First-principles data

Boltzmann equation in r2SCAN+U+rVV10 gives Ge2Te3 in C2/m (temperature: 300) an orientation-averaged phonon thermal conductivity at 300 K calculated with vdW-corrected r²SCAN+U of 0.50 W/(m·K), a lattice thermal conductivity along the least conductive direction at 300 K (BTE, r2SCAN+U) of 0.33 W/(m·K), a r2SCAN+U Boltzmann-transport phonon thermal conductivity anisotropy factor (highest/lowest direction) at T = 300 K of 2.04, a mean fractional linewidth ⟨Γ/ω⟩ at T = 300 K from the r2SCAN+U phonon Boltzmann equation of 2.80 % and a relative contribution of phonon coherences to the lattice thermal conductivity at 300 K (BTE, r2SCAN+U) of 12.78 %.
Boltzmann equation in r2SCAN+U+rVV10 predicts that Ti3GeO8 in Cmmm (temperature: 300) has an orientation-averaged phonon thermal conductivity at 300 K calculated with vdW-corrected r²SCAN+U of 8.5 W/(m·K), a lattice thermal conductivity along the least conductive direction at 300 K (BTE, r2SCAN+U) of 6.99 W/(m·K), a r2SCAN+U Boltzmann-transport phonon thermal conductivity anisotropy factor (highest/lowest direction) at T = 300 K of 1.42, a mean fractional linewidth ⟨Γ/ω⟩ at T = 300 K from the r2SCAN+U phonon Boltzmann equation of 4.15 % and a relative contribution of phonon coherences to the lattice thermal conductivity at 300 K (BTE, r2SCAN+U) of 11.32 %.